First-principles data

Within scalar-relativistic CCSD(T), an isolated pair of neutral Sb and Re atoms (lowest electronic state found, spin-unrestricted) (remark: unlike r2SCAN's) is found to have a N$_α$ − N$_β$ at R = 0.45 Å of 2 and a N$_α$ − N$_β$ at R = 1.8 Å of 2. Within r²SCAN+rVV10, the band of the skeletal bend at Si bonded to C and three O (mixed with the skeletal bend at C bonded to two C and Si; skeletal bend at CH bonded to two C; one mode per cell) at the reacting site after the step O-H* + SiPh(OMe)3 → O-SiPh(OMe)2* + MeOH on low-cristobalite SiO$_2$(101) (single-silanol coverage: 4.9 nm⁻²) (slab model with a cell area of 1.6 nm²) (remark: not checked against measurements; the product may have lower forms) is found to have an IR intensity per cell from the dynamic dipole normal to the surface of 0.1 km/mol. Within ωB97M-V/C-PCM//B3LYP-D4, the aqueous cleavage of the Si-Si bond of SiH3-SiH3 (a cluster model of silicon) by water (helped by ethylenediamine) (1 M etchant, 3 more waters treated explicitly, associative channel) (remark: this method missed its lab check; in ωB97M-V/SMD it lies below a neighboring minimum, so is no barrier from that side) is found to have a ΔG‡ for H transfer via TS3 measured from the separated reactants at 25 °C of 51.1 kJ mol⁻¹. Within HSE06 on r²SCAN geometries, an O atom (bonded to 2 Ga and 1 Zn; 2.84 Å from the defect) at an O vacancy holding one H (charge -1; as H on metal; the missing O was bonded to 2 In and 1 Ga; nearest metals Ga at 1.8 Å, In at 2.2 Å, In at 2.5 Å, Ga at 3.2 Å and In at 3.5 Å) in amorphous InGaZnO$_4$ with a low mass density of 5.24 g cm⁻³ (remark: such values missed their lab check; a learned potential made the glass; metals trap two of the electrons, and in HSE06 such forms are almost never as stable as charge +1; includes a lasting rearrangement of the glass) is found to have a ¹⁷O quadrupole coupling constant (C_Q) of 5.54 MHz. Within scalar-relativistic r²SCAN, an isolated pair of neutral N and Lu atoms (lowest electronic state found) is found to have an E$_{HOMO}$ at R = 1.1 Å of -3.44 eV, an E$_{HOMO}$ at R = 1.2 Å of -3.52 eV, an E$_{HOMO}$ at R = 1.3 Å of -3.86 eV, an E$_{HOMO}$ at R = 1.4 Å of -4.00 eV, an E$_{HOMO}$ at R = 1.5 Å of -3.64 eV and an E$_{HOMO}$ at R = 1.6 Å of -3.99 eV. the bond-breaking step MoCl$_5$* → MoCl$_4$* + Cl* on zinc-precovered molybdenum (110), 14.3 Zn nm⁻² (periodic surface cell of 1.12 square nanometres) was studied in optB88-vdW//rev-vdW-DF2 (remark: the same calculation in rev-vdW-DF2 missed its lab check on clean surfaces' barriers; the clean surface's value is doubtful), where its ΔE$_{TS}$ relative to the clean surface (gas-phase reference for both) equals 3.48 eV. the polar dissociation of an isolated GeCl$_2$(PH$_3$) molecule to GeCl(PH$_3$)⁺ and Cl⁻ by electron impact was studied in B2GP-PLYP-D3(BJ)//ωB97X-D3(BJ) (remark: not checked against measurements), where its thermodynamic threshold (T = 0 K) equals 6.94 eV. Within transition-state theory on r²SCAN+rVV10, the etch step (*N)2(*NH)TiF + HF(g) + H2O(g) → (*N)2TiF2···*NH2 + H2O(g) (HF adding across the Ti-N back bond (to *NH), with H2O as the proton's relay; Ti in place of the reacting Si atom) on NH$_2$/NH-terminated β-Si$_3$N$_4$(0001) (6.0 NH$_2$/nm², 6.0 NH/nm²) (lateral cell size: 1.50 nm²) (remark: this method missed its lab check on barriers; a lower path may exist) is found to have a log10 of the rate constant in s⁻¹ for reaction from the adsorbed state at 25 °C of 1.2, a log10 of the rate constant in s⁻¹ for reaction from the adsorbed state at 250 °C of 6.0 and a log10 of the rate constant in s⁻¹ for reaction from the adsorbed state at 600 °C of 8.6.